DFT results

crystal & symmetry & method & largest spin moment on one atom [μB] \\
\hline
CaIn$_{4}$Ni & Cmcm & DFT (PBE) & 0.000 \\